Formula & Space group & System & Functional & Remark & Formation energy [eV] \\
\hline
intermetallic PtAg$_{15}$ & P-6m2, no. 187 & $\mathrm{V_{Ag}}^{0}$ center (site 2 of 5), supercell of 32 atoms, under platinum-rich conditions & SG4 & doubtful: it includes the strain energy of another functional's geometry & 0.9 \\
Mg6CdZnO8 & C2/m & neutral F interstitial, 32-atom cell, from the pure elements & LDA & doubtful: it includes the strain energy of another functional's geometry & 0.0 \\
tantalum niobium carbide TaNb$_{5}$C$_{3}$ & R3, no. 146 & $\mathrm{Nb_{Ta}}^{0}$ center, vs. pure elements, 36 atoms/cell & r²SCAN+SOC & - & 0.2 \\
intermetallic MnFeGa$_{12}$ & Amm2, no. 38 & $\mathrm{V_{Ga}}^{0}$ center (next to 2 Fe and 9 Ga), vs. pure elements, 28 atoms/cell & OFR2 & doubtful: it includes the strain energy of another functional's geometry & 0.2 \\
copper aluminum phosphide Cu$_{5}$AlP & P4/mmm, no. 123 & $\mathrm{H_{i}}^{0}$ center, vs. pure elements, 28 atoms/cell & r²SCAN+D3(BJ)-ATM & - & 0.4 \\
ZrCu5Al7 & C2 & neutral Al-on-Cu antisite (next to 6 Al and 4 Cu), 26-atom cell, from the pure elements & vdW-DF-cx & doubtful: it includes the strain energy of another functional's geometry & 0.8 \\
H$_{6}$CdI$_{2}$C$_{2}$N$_{2}$O$_{2}$ & P-1, no. 2 & $\mathrm{V_{I}}^{0}$ center, vs. pure elements, 30 atoms/cell & r²SCAN+rVV10 & doubtful: it includes the strain energy of another functional's geometry & 3.2 \\
Ti$_{3}$SiO$_{8}$ & Cm, no. 8 & $\mathrm{Ti_{i}}^{0}$ center, vs. pure elements, 36 atoms/cell & vdW-DF-cx & doubtful: it includes the strain energy of another functional's geometry & -0.5 \\
ordered InP$_{0.5}$Sb$_{0.5}$ & Pm, no. 6 & $\mathrm{V_{Sb}}^{0}$ center (site 2 of 3), vs. pure elements, 24 atoms/cell & r²SCAN+D3(BJ)-ATM & - & 2.6 \\
In$_{4}$Ga$_{3}$PAs$_{6}$ & P1, no. 1 & $\mathrm{As_{i}}^{0}$ center, vs. pure elements, 28 atoms/cell & SevenNet-0 (machine-learned potential) & - & 1.8 \\
potassium iridium oxide K$_{3}$Ir$_{2}$O$_{6}$ & R-3, no. 148 & $\mathrm{V_{Ir}}^{0}$ center (site 1 of 3), vs. pure elements, 44 atoms/cell & optB88-vdW & doubtful: it includes the strain energy of another functional's geometry & 2.0 \\
intermetallic Ba$_{3}$Pt$_{7}$Sn$_{2}$ & C2/m, no. 12 & $\mathrm{Ba_{Pt}}^{0}$ center (6-fold site), vs. pure elements, 36 atoms/cell & HSE06 & doubtful: it includes the strain energy of another functional's geometry & 2.4 \\